Computed values

PBEsol+DMFT run on VLuO₃ perovskite (001), 10.3 Å thick film finished: largest long-lived d-shell local moment in the paramagnetic state = 1.917 μB, max. d-shell μ_inst = 2.138 μB
PBEsol run on SrNiCu₂ intermetallic (R-3m, rhombohedral) finished: C13 = 20.62 GPa, C33 = 107.9 GPa, C44 = 13.86 GPa, Poisson's ratio (Hill) = 0.303, isotropic aggregate VP = 4.277 km/s, transverse sound velocity vt of the polycrystalline aggregate = 2.272 km/s